crystal	symmetry	functional	frequency of the lowest Γ-point optical mode (negative values denote imaginary frequencies) [cm^-1]
NbWGaC	Pm	PET-MAD-S 1.6 (machine-learned potential)	68.88
Ni5Pd	P4/mmm	EAM (force field)	89.49
Cs2Cd2PBi	P4mm	PBEsol	37.37
ordered Sn1.5Ge3.5C3	R3m	MACE-MPA-0 (machine-learned potential)	18.43